DFT (r2SCAN) predicts that Hf2Si4CGe5 (P3m1) has a calculated band gap of 0.00 eV.

TPSS predicts that Pb$_2$NbRuO$_6$ (P4/mmm) has a calculated band gap of 0.00 eV.